We ran an optimally tuned hybrid (PBE-based) on CaZnC2O6 in R-3, #148 and found that its tuned fraction of short-range exact exchange is 34.1 % and its Wannier spread Ω of the orbital used for tuning is 2.06 Å².
We ran an optimally tuned hybrid (PBE-based) on LaP3O9 (lanthanum metaphosphate) in C2221, #20 and found that its tuned fraction of short-range exact exchange is 37.2 % and its Wannier spread Ω of the orbital used for tuning is 1.00 Å².
When LaCs2IO6 in Fm-3m, #225 is calculated with an optimally tuned hybrid (PBE-based), the tuned fraction of short-range exact exchange is 24.1 % and the Wannier spread Ω of the orbital used for tuning is 1.91 Å².
When BeSrSi2N4 in P-62c, #190 is calculated with an optimally tuned hybrid (PBE-based), the tuned fraction of short-range exact exchange is 25.8 % and the Wannier spread Ω of the orbital used for tuning is 1.55 Å².
When ZnK2O2 in Ibam, #72 is calculated with an optimally tuned hybrid (PBE-based), the tuned fraction of short-range exact exchange is 25.9 % and the Wannier spread Ω of the orbital used for tuning is 1.31 Å².
We ran an optimally tuned hybrid (PBE-based) on defect chalcopyrite cadmium indium telluride in I-4, #82 and found that its tuned fraction of short-range exact exchange is 30.3 % and its Wannier spread Ω of the orbital used for tuning is 3.47 Å².
We ran an optimally tuned hybrid (PBE-based) on Cd2GeSe4 in I-4, #82 and found that its tuned fraction of short-range exact exchange is 30.4 % and its Wannier spread Ω of the orbital used for tuning is 2.88 Å².
We ran an optimally tuned hybrid (PBE-based) on ScOBr in Pmmn and found that its tuned fraction of short-range exact exchange is 46.3 % and its Wannier spread Ω of the orbital used for tuning is 1.73 Å².
When baddeleyite-type niobium oxynitride is calculated with an optimally tuned hybrid (PBE-based), the tuned fraction of short-range exact exchange is 11.6 % and the Wannier spread Ω of the orbital used for tuning is 2.03 Å².
When Ta3O7F in Cmm2 is calculated with an optimally tuned hybrid (PBE-based), the tuned fraction of short-range exact exchange is 23.8 % and the Wannier spread Ω of the orbital used for tuning is 1.11 Å².
We ran an optimally tuned hybrid (PBE-based) on rocksalt barium selenide and found that its tuned fraction of short-range exact exchange is 38.8 % and its Wannier spread Ω of the orbital used for tuning is 2.85 Å².
We ran an optimally tuned hybrid (PBE-based) on PbLiOCl in C2/m, #12 and found that its tuned fraction of short-range exact exchange is 43.4 % and its Wannier spread Ω of the orbital used for tuning is 1.76 Å².
When BaPa2O6 in P-3m1 is calculated with an optimally tuned hybrid (PBE-based), the tuned fraction of short-range exact exchange is 24.2 % and the Wannier spread Ω of the orbital used for tuning is 1.47 Å².
When ZrK2SiO5 in P63/mmc, #194 is calculated with an optimally tuned hybrid (PBE-based), the tuned fraction of short-range exact exchange is 26.3 % and the Wannier spread Ω of the orbital used for tuning is 1.21 Å².
When Ag2SrSiS4 in I-42m, #121 is calculated with an optimally tuned hybrid (PBE-based), the tuned fraction of short-range exact exchange is 30.0 % and the Wannier spread Ω of the orbital used for tuning is 2.05 Å².
We ran an optimally tuned hybrid (PBE-based) on SnPtI6 in R3, #146 and found that its tuned fraction of short-range exact exchange is 34.8 % and its Wannier spread Ω of the orbital used for tuning is 2.34 Å².
We ran an optimally tuned hybrid (PBE-based) on Rb2Te2 in P2/m and found that its tuned fraction of short-range exact exchange is 41.1 % and its Wannier spread Ω of the orbital used for tuning is 2.99 Å².
When SnI2F2 in R3, #146 is calculated with an optimally tuned hybrid (PBE-based), the tuned fraction of short-range exact exchange is 46.6 % and the Wannier spread Ω of the orbital used for tuning is 2.35 Å².
We ran an optimally tuned hybrid (PBE-based) on As2O5 in P212121 and found that its tuned fraction of short-range exact exchange is 26.5 % and its Wannier spread Ω of the orbital used for tuning is 0.80 Å².
We ran an optimally tuned hybrid (PBE-based) on cubic perovskite rubidium tantalate and found that its tuned fraction of short-range exact exchange is 23.9 % and its Wannier spread Ω of the orbital used for tuning is 1.52 Å².
When BaLi2GeS4 in I-42m, #121 is calculated with an optimally tuned hybrid (PBE-based), the tuned fraction of short-range exact exchange is 32.6 % and the Wannier spread Ω of the orbital used for tuning is 2.30 Å².
We ran an optimally tuned hybrid (PBE-based) on WAlO4 in C2/m, #12 and found that its tuned fraction of short-range exact exchange is 25.1 % and its Wannier spread Ω of the orbital used for tuning is 4.41 Å².
We ran an optimally tuned hybrid (PBE-based) on Cs3OCl in R-3, #148 and found that its tuned fraction of short-range exact exchange is 19.1 % and its Wannier spread Ω of the orbital used for tuning is 2.17 Å².
When Cs2LiScI6 in Fm-3m is calculated with an optimally tuned hybrid (PBE-based), the tuned fraction of short-range exact exchange is 47.1 % and the Wannier spread Ω of the orbital used for tuning is 2.65 Å².